We ran PET-OMat-S (machine-learned potential) on InAlPSb (P21/m) and found that its formation energy from the elements is -0.09 eV/atom.
When NbSnTi2 (P4/mmm) is calculated with hybrid DFT (HSE06) (remark: doubtful: it includes the strain energy of another functional's geometry), the formation energy from the elements is -0.32 eV/atom.
When AlGaHgSc (Pmmm) is calculated with hybrid DFT (HSE06), the formation energy from the elements is -0.42 eV/atom.
We ran MACE-MPA-0 (machine-learned potential) on In2Al3AsBi4 (R3m) and found that its formation energy from the elements is 0.03 eV/atom.
When Cl3InLi2 (Immm) is calculated with r2SCAN+SOC, the formation energy from the elements is -1.67 eV/atom.
When CaSb2V (R3m) is calculated with optB86b-vdW (remark: doubtful: it includes the strain energy of another functional's geometry), the formation energy from the elements is -0.34 eV/atom.
When AsGaInP (Pmc21) is calculated with DFT-PBEsol, the formation energy from the elements is -0.26 eV/atom.
We ran DFT (LDA) on Cl6Na2Ru (R-3) (remark: doubtful: it includes the strain energy of another functional's geometry) and found that its formation energy from the elements is -1.25 eV/atom.
When Fe2La2RuSi6Y (C2/m) is calculated with WC, the formation energy from the elements is -0.68 eV/atom.
We ran hybrid DFT (HSE06) on MgO5Zn4 (I-4m2) and found that its formation energy from the elements is -1.76 eV/atom.
When AcCuO6Te (P312) is calculated with SevenNet-l3i5+D3(BJ) (machine-learned potential), the formation energy from the elements is -1.65 eV/atom.
When RuV (Cmmm) is calculated with DFT (r2SCAN), the formation energy from the elements is -0.28 eV/atom.
When Mg3MnY2 (P4/mmm) is calculated with DFT (r2SCAN) (remark: doubtful: it relaxed to a cell whose proportions differ from the given one's by over 8%), the formation energy from the elements is -0.02 eV/atom.
We ran hybrid DFT (HSE06) on BaIn3Ru (Pm-3m) and found that its formation energy from the elements is -0.38 eV/atom.
We ran r2SCAN+D3(BJ) on ReVS3Te (P3m1) and found that its formation energy from the elements is -0.57 eV/atom.
When Na2PRbS4 (I-42m) is calculated with r2SCAN+SOC, the formation energy from the elements is -1.12 eV/atom.
When CuGa2S4 (I-4) is calculated with DFT (r2SCAN), the formation energy from the elements is -0.65 eV/atom.
We ran rev-vdW-DF2 on AuCuZn2 (P4/mmm) (remark: doubtful: it includes the strain energy of another functional's geometry) and found that its formation energy from the elements is -0.14 eV/atom.
When Cd2Hg4SeS5 (Cm) is calculated with AM05, the formation energy from the elements is -0.47 eV/atom.
We ran hybrid DFT (HSE06) on TiIrPt (P63/mmc) (remark: doubtful: it includes the strain energy of another functional's geometry) and found that its formation energy from the elements is -0.91 eV/atom.
We ran PET-OMat-S (machine-learned potential) on CuNbSe2 (P63mc) and found that its formation energy from the elements is -0.57 eV/atom.
When PPtSc (P-6m2) is calculated with RPA@r2SCAN, the formation energy from the elements is -1.21 eV/atom.
When Nb4Rh4SbSn3 (P-43m) is calculated with r2SCAN+rVV10, the formation energy from the elements is -0.55 eV/atom.
When BaMgIn2 (Fm-3m) is calculated with DFT (r2SCAN), the formation energy from the elements is -0.33 eV/atom.